Simulation summary

Calculations on the (312) surface of NiCuAl4 (P4/mmm, No. 123) (non-spin-polarized) with r2SCAN meta-GGA yield a work function Φ of 4.10 eV.

With r2SCAN meta-GGA, we obtain for the (001) surface of Sc5GeTe4 (I4/m, No. 87) a work function Φ of 3.38 eV.

With DFT (PBEsol), we obtain for the (210) surface of Ca3AlO (Pm-3m, No. 221) a work function Φ of 2.81 eV.

Calculations on the (01-12) surface of MnFe6Ge2 (P-3m1, No. 164) with r2SCAN meta-GGA yield a work function Φ of 4.22 eV.

Calculations on the (20-25) surface of W3N (R-3c, No. 167) with r2SCAN meta-GGA yield a work function Φ of 4.38 eV.

With r2SCAN meta-GGA, we obtain for the (100) surface of Sc2SiS (I41/amd, No. 141) a work function Φ of 4.08 eV.

With r²SCAN+rVV10, we obtain for the (111) surface of Nb3Ag (Pm-3n, No. 223) a work function Φ of 3.94 eV.

Calculations on the (02-21) surface of Pt2Ga2Al (P-3m1, No. 164) with r2SCAN meta-GGA yield a work function Φ of 4.35 eV.